With r2SCAN+D3(BJ), we obtain for Pb substituting for Bi in demicheleite-(I) (BiSI) (Pnma) (1 in 8) a substitution energy of 0.7 eV.